Simulation summary

O_i near the SiO₂/Si₀.₅Ge₀.₅(001) interface, Si₀.₅Ge₀.₅ strained to Si, 1.9 Å into the amorphous SiO2 from interface 1, bonded to 2 Si at charge 0 by hybrid DFT (HSE06) (remark: one site in one model; shallow levels aren't counted) => charge state with the lowest formation energy at every Fermi level in the Si₀.₅Ge₀.₅ gap 0.00 e